* LaY2ScO6 in R3: r²SCAN (remark: doubtful: it includes the strain energy of another functional's geometry) energy of mixing from Y3ScO6 and La3ScO6 in the R3 structure -10.62 meV/atom
* lanthanum yttrium scandium oxide (La2YScO6) in R3: GGA-PBE energy of mixing from Y3ScO6 and La3ScO6 in the R3 structure -39.35 meV/atom